Computed values

DFT-PBEsol run on La2Sn2O7 (space group Fd-3m), Ta substituting for La, 1 in 8 (remark: doubtful: the moment doesn't fit the electron count, so bands are partly filled on this k-mesh) finished: net spin magnetization integrated over the cell = 1.012 μ_B, largest local spin magnetic moment μ_spin = 0.282 μ_B
DFT-PBEsol run on tetragonal NiIn₃ (space group P4₂/mnm) (remark: without LO-TO splitting) finished: highest optical phonon frequency at Γ = 228 cm-1
r2SCAN+rVV10 run on monoclinic Fe₅Co₃B₄ (space group Cm), neutral missing Co atom (next to 4 B, 4 Co and 7 Fe), 36-atom cell finished: density of states within about 0.4 eV of the Fermi energy = 0.518 states/eV per atom, spin polarisation near the Fermi level = -49.82 %, net spin magnetization integrated over the cell = 45.85 μ_B, largest local spin magnetic moment μ_spin = 2.812 μ_B
r2SCAN+rVV10 run on hexagonal ScAl₂ (101̄0) (space group P6₃/mmc), 13.8 Å film finished: surface energy σ = 1.57 J/m2